DFT results

BEEF-vdW on rescaled rev-vdW-DF2 geometries predicts that substitutional Ta at a lattice site 3.9 Å below the stepped Ru(10-15) surface (remark: the same calculation in rev-vdW-DF2 missed its lab check on pure metals) has a substitution energy of Ta for Ru relative to bulk Ta and bulk Ru of -0.91 eV. PBEsol ΔSCF on r²SCAN+rVV10 geometries predicts that a surface Ru atom (bonded to 6 Al and 4 Ru, and to Ti and I of the adsorbate; 0.1 Å above the adsorbate-free surface's top heavy atom; one of 2 alike) beside reacted TiI4 (split into I3Ti (on Al and Ru) and I (on Al and Ru)) on clean RuAl(110) surface (coverage 1.00 per nm²) (remark: its lab check passed, but had no case like this; its calibration, in a metal, may not carry over; other products may be lower) has a Ru 3d5/2 binding energy (referenced to the Fermi level, calibrated to one measured line) of 279.13 eV. r²SCAN+rVV10 predicts that a Hf atom (bonded to 4 N, and to 2 Si of the surface) of intact adsorbed Hf(NMe2)4 on bare C54-TiSi2(001) (coverage 0.64 per nm²) (remark: the thin slab distorts; the surface is metastable, as it has a lower form) has a smallest bonded Hf–N distance of 2.06 Å, a longest Hf-N bond distance of 2.35 Å, a shortest adsorbate–surface Hf–Si distance of 2.85 Å, a longest Hf–Si bond length to the surface of 2.86 Å and a vertical offset Δz from the highest non-H atom of the pre-adsorption surface of 2.5 Å. HSE06 on r²SCAN geometries gives a Zn atom (bonded to 4 O; 3.77 Å from the defect) at interstitial H (charge -1; as a hydroxyl; nearest metals Ga at 2.3 Å, Zn at 2.5 Å, Ga at 2.7 Å, Ga at 2.8 Å and Zn at 3.0 Å) in amorphous InGaZnO4 with a low mass density of 4.75 g cm⁻³ (remark: such values missed their lab check; a learned potential made the glass; it may ionize in a larger cell; metals trap two of the electrons, and in HSE06 such forms are almost never as stable as charge +1; includes a lasting rearrangement of the glass) a ⁶⁷Zn quadrupole coupling constant (C_Q) of 38.8 MHz. r²SCAN+rVV10 predicts that Rh_Mo in free-standing monolayer 2H-MoS2 (remark: a lower bound, as the guest's own compounds aren't counted; not checked against measurements) has a ΔE_f, neutral charge state, Mo-rich, Rh supplied by fcc Rh of 4.07 eV and a ΔE_f, neutral charge state, S-rich, Rh supplied by fcc Rh of 1.29 eV. DFT (r2SCAN) predicts that cleavage along the (211) plane of molybdenum (space group Im-3m) (cut between atomic planes 1.29 Å apart) has a rigid-body separation energy E_sep at a crack opening of 0.15 Å of 0.161 J/m2, a rigid-body separation energy E_sep at a crack opening of 0.3 Å of 0.548 J/m2, a rigid-body separation energy E_sep at a crack opening of 0.45 Å of 1.064 J/m2, a rigid-body separation energy E_sep at a crack opening of 0.6 Å of 1.639 J/m2, a rigid-body separation energy E_sep at a crack opening of 0.66 Å of 1.875 J/m2 and a rigid-body separation energy E_sep at a crack opening of 0.8 Å of 2.423 J/m2. DFT (r2SCAN) gives amorphous indium-scandium oxide with a cation ratio of In:Sc = 5:1 (remark: a learned potential made the glass; not checked against measurements) an average effective electron mass of 0.254 m₀, a high-frequency relative permittivity (ε_∞) of 4.48 and a density of 6.45 g/cm³. r²SCAN+rVV10 gives a C atom (in C6H14NSi; bonded to 3 H and Si; one of 2 alike) of the adsorbed product of the step O-H* + SiMe3(NC4H8) → O-SiMe2(NC4H8)* + CH4 on hydroxylated α-cristobalite SiO2(101) (single silanols, 4.9 OH/nm²) (coverage 0.61 per nm²) (remark: the product may have lower forms) a d(C–H) of 1.09 Å, a d(C–Si) of 1.85 Å and a vertical offset Δz from the highest non-H atom of the pre-adsorption surface of 1.9 Å.